{"formula": "MnF3", "sg": "C2/c", "case": "start: HSE06", "xc": "spin-polarised G0W0 from HSE06", "height of the lowest empty d state above the conduction band bottom from one-shot GW on top of HSE06 [eV]": 0.00}